Within PBE, V2C in P-3m1 is found to have a calculated energy band gap of 0.00 eV. Measurements on VC0.5 (alloy, orthorhombic, Pbcn) find a band gap of 0 eV (a metal, no gap). Within r2SCAN, monoclinic dicopper tin trisulfide is found to have a calculated energy band gap of 0.00 eV. The (100) surface of TiFeSb4 in I422 (6.6 Å film) was studied in PBE, where its calculated energy band gap equals 0.00 eV. Within GLLB-SC, the (110) surface of 3C-carborundum (d_slab = 9.2 Å, hydrogen termination) is found to have a calculated energy band gap of 3.48 eV. In experiments on bulk SiC (β (cubic, 3C), F-43m), the band gap is 2.3 eV. Within PBEsol, the (110) surface of C₃NbTaTi in I4mm (8.8 Å slab) is found to have a calculated energy band gap of 0.00 eV. Within PBE, the (10-10) surface of wurtzite indium monoantimonide in P6₃mc (8.1 Å slab) is found to have a calculated energy band gap of 0.71 eV. In experiments on bulk InSb (cubic, F-43m), the band gap is 0.18 eV (300 K). Within r2SCAN+D3(BJ), GaIn₂P₃ in I-4m2 is found to have a calculated energy band gap of 1.29 eV. An ultrathin sheet of NbSe₆Sn₂ was studied in PBEsol, where its calculated energy band gap equals 0.00 eV. Ba₂P in R-3m was studied in PBEsol, where its calculated energy band gap equals 0.00 eV. Within PBEsol, the (11-20) surface of AsGaInP in P3m1 (4.1 Å slab) is found to have a calculated energy band gap of 1.70 eV. Within GLLB-SC, an ultrathin sheet of Ga₄In₂SSe₃Te₂ is found to have a calculated energy band gap of 3.02 eV. Ga₂InP₃ in Imm2 was studied in HSE06@PBE, where its calculated energy band gap equals 2.11 eV.